DFT results

DFT-r2SCAN predicts that the Ti6O (010) surface in Cmmm (4.1 Å film) has a mean distance to the nearest neighbour of 2.141 Å, a distance between the film's outermost nuclei of 2.634 Å and a shortest distance between two atoms of 1.975 Å.

r2SCAN+rVV10 gives a neutral Hf vacancy in MgHf2C in P63/mmc (32-atom cell, from the pure elements) (remark: doubtful: it includes the strain energy of another functional's geometry) a defect formation energy of 4.61 eV.

DFT-HSE06 predicts that B substituting for Te (site 2 of 2) in ScTe in P63/mmc (1 in 16) has a density of states within about 0.4 eV of the Fermi level of 0.445 states/eV per atom.

DFT-PBEsol gives a neutral Ti vacancy (site 2 of 4) in Ti9VSi6 in P312 (32-atom cell) a density of states within about 0.4 eV of the Fermi level of 0.706 states/eV per atom.